Simulation summary

Formula; Symmetry; System; experiment; Theory; Remark; Result
α-cristobalite SiO2(101) surface with 4.9 single silanol groups per nm²; -; "C atom (in a molecule with no bond to the surface; bonded to 3 H and C; one of 4 alike) of intact adsorbed SiH2(NEt2)2, coverage 0.61 × 10¹⁴ cm⁻²"; -; r2SCAN on r2SCAN+rVV10 geometries; -; "Bader atomic charge q(C) in the electronic ground state -0.04 e; QTAIM charge of C in the presence of the core hole, including the hole's charge -1.09 e; increase in the adsorbate's Bader electron population with the core hole (an overestimate of the charge transfer) 0.05; spread of the C 1s initial-state shifts across like atoms (highest minus lowest) 0.42 eV"
gas-phase reaction W(OMe)6 → WH(OMe)5 + HCHO; -; -; -; ωB97M-V//PBE0-D3(BJ); not checked against measurements; "ΔH(298 K) of reaction 184.8 kJ mol⁻¹; reaction Gibbs free energy at 298 K and 1 bar 135 kJ mol⁻¹; reaction Gibbs free energy at 500 K and 1 bar 100 kJ mol⁻¹; reaction Gibbs free energy at 700 K and 1 bar 66 kJ mol⁻¹"
clean RuAl(110); -; Si atom (bonded to 2 C and 2 Cl) of intact adsorbed SiMe2Cl2, coverage 1.00 × 10¹⁴ cm⁻²; -; RPBE ΔSCF on r2SCAN+rVV10 geometries; "not checked against measurements; at best metastable, as a reacted form is lower"; core-level Si 2p3/2 binding-energy shift (relative to Si bonded to 2 C and 2 Cl in gaseous SiMe2Cl2, after adding the adsorbate-free surface's work function) -1.10 eV
TiN(111) with θ(O) = 1 at the next N sites and θ(H) = 1/3 on top of the O; -; reaction OH* + H2 → H* + H2O, 0.93 nm² supercell, gas pressure 10 Pa; -; transition-state theory on r2SCAN+rVV10; not checked against measurements; "Arrhenius desorption energy E_des of the gaseous product, T = 250 °C 0.55 eV; log10 of the frequency factor for desorption of the gaseous product in s⁻¹ at 250 °C 15.5; log10 k_des (k_des in s⁻¹) for the gaseous product at 250 °C 10.3"
two-atom system of uncharged Mn and Cs in free space; -; state: lowest found, energy reference: free atoms; -; scalar-relativistic PBE0; not checked against measurements; "two-body interaction energy at 0.7 Å separation 657.0 eV; two-body interaction energy at 0.8 Å separation 410.9 eV; two-body interaction energy at 0.9 Å separation 259.6 eV; two-body interaction energy at 1 Å separation 163.3 eV; two-body interaction energy at 1.1 Å separation 106.2 eV; two-body interaction energy at 1.2 Å separation 71.23 eV"
(10-12) hexagonal niobium disilicide surface; P6422; outer planes as cut: NbSi/Nb/NbSi/Si at depths of 0.0/0.5/0.9/1.3 Å; NbSi2 (P6222): work function 4.34 eV; optB88-vdW//rev-vdW-DF2; not checked against measurements; workfunction 4.03 eV
NiSi(111) surface reaction SiCl2N(C(CH3)(NCH(CH3)2))(CH(CH3)2) → SiClN(C(CH3)(NCH(CH3)2))(CH(CH3)2) + Cl (Ni/Si termination, all species adsorbed); -; -; -; rev-vdW-DF2; "this method missed its lab check; the barrier may be too low, as DFT didn't follow the whole path"; transition-state energy relative to the adsorbed reactant 0.34 eV
4H-silicon carbide; -; V_{Si}-O_{C} associate, most stable geometry for each charge state; -; HSE; not checked against measurements; "ΔE^f (q = -1, E_F = E_v, hydrostatic, ΔV/V_0 = -1.5%) -8 meV; ΔE^f (q = -1, E_F = E_v, hydrostatic, ΔV/V_0 = +1.5%) -8 meV; change in defect formation energy at -2% biaxial strain in the (001) plane for charge state -1, with the Fermi level at the VBM -154 meV; change in defect formation energy at +2% biaxial strain in the (001) plane for charge state -1, with the Fermi level at the VBM -208 meV; change in defect formation energy at -1% strain under uniaxial stress along [100] for charge state -1, most favorable orientation, Fermi level at the VBM -130 meV; change in defect formation energy at +1% strain under uniaxial stress along [100] for charge state -1, most favorable orientation, Fermi level at the VBM -80 meV"
pristine (-111) facet of m-HfO2; -; "C atom (in C2H6N; bonded to 3 H and N; one of 2 alike) of the adsorbed product of the step Hf(NMe2)4 → Hf(NMe2)3* + NMe2*, coverage 0.76 × 10¹⁴ cm⁻²"; -; PBEsol ΔSCF on r2SCAN+rVV10 geometries; "not checked against measurements; the product may have lower forms"; C 1s core-level shift with respect to C bound to 3 H and N in gas-phase Hf(NMe2)4 -1.06 eV
two-atom system of uncharged Ga and Au in free space; -; lowest state found, impact parameter b = 0, vs. E_cm; -; scalar-relativistic ωB97M-V; not checked against measurements; "internuclear separation at closest approach for E = 1 eV 1.840 Å; internuclear separation at closest approach for E = 3 eV 1.760 Å; internuclear separation at closest approach for E = 10 eV 1.602 Å; internuclear separation at closest approach for E = 30 eV 1.400 Å; internuclear separation at closest approach for E = 100 eV 1.148 Å; internuclear separation at closest approach for E = 300 eV 0.908 Å"
bare Mo(110) slab; -; reaction Mo(C6H6)2 → C12H11Mo* + H* (by C-H scission), 1.12 nm² supercell, gas pressure 10 Pa; -; transition-state theory on optB88-vdW//r2SCAN+rVV10; "r2SCAN+rVV10 missed its lab check on sticking probabilities; a structure isn't fully relaxed; crowded by its periodic images"; log10 of the probability of reaction per gas-surface collision at 250 °C 0.0
gallium nitride; -; Cd_{Ga} center, in the q = -1 charge state; -; r²SCAN; -; "smallest eigenvalue of the on-site force-constant matrix of Cd 12.8 eV/Å²; on-site IFC of Cd (intermediate axis) 12.8 eV/Å²; on-site force constant of Cd along the stiffest direction 12.9 eV/Å²"
amorphous 4:2:3 indium-gallium-zinc oxide; -; "Zn atom (neighbours O at 1.94, 1.96, 1.97 and 1.99 Å; nearest metal In at 3.07 Å; 2.01 Å from the defect) at an O vacancy (charge +2; the missing O was bonded to 1 Ga and 2 Zn; nearest metals Zn at 2.0 Å, Ga at 2.1 Å, Zn at 2.3 Å, In at 3.5 Å and Ga at 3.6 Å)"; -; LAK ΔSCF on r2SCAN geometries; "not checked against measurements; a learned potential made the glass; without the cell's charged background, about 0.2 eV higher per unit of positive charge"; core-electron binding energy shift ΔCEBE of Zn 2p from the Zn mean in the defect-free film 0.11 eV
gaseous Ga(CF3)3⁺; -; doublet, cation of: tris(trifluoromethyl)gallium; -; ωB97X-D3(BJ); -; "minimum Ga–C distance between central atom and ligand 2.028 Å; maximum centre-to-ligand Ga–C distance 2.471 Å; minimum C-Ga-C angle 99 degrees; ∠(C–Ga–C)_max 162 degrees"
reaction HI* + O* → OH* + I* on Al-terminated γ-TiAl(110); -; -; -; rev-vdW-DF2; not checked against measurements; energy of reaction with all species adsorbed separately -0.37 eV
bare W(110); -; "Al atom (in C2H6Al; bonded to 2 C, and to 4 W of the surface) of reacted AlMe2Cl (split into C2H6Al (on W) and Cl (on W)), coverage 0.88 per nm²"; -; RPBE ΔSCF on r2SCAN+rVV10 geometries; "not checked against measurements; other products may be lower"; Al 2p3/2 binding energy shift relative to Al bonded to 2 C and Cl in gas-phase AlMe2Cl, with the work function of the adsorbate-free surface added -3.34 eV